compound	system	theory	remark	isotropic ¹⁴N hfcc [MHz]	nitrogen-14 anisotropic hyperfine parameter (A∥ − a)/2 [MHz]	¹⁴N nuclear quadrupole coupling constant [MHz]	ηQ	site spin magnetisation (Voronoi-cell integration) [electrons]	atomic s spin population ρs (PAW sphere) [electrons]
beta-Si3N4	silicon–hydrogen defect pair (Si_N–H_i), charge -1, spin 1/2, on the N site with 3 Si at a mean 1.74 Å, about C1 symmetry, nucleus: N with 3 Si at 1.71 to 1.77 Å, 3.26 Å from the atom with the most spin	hybrid DFT (HSE06)	this charge is never the stable one	14.3	1.19	-2.12	0.30	0.032	0.005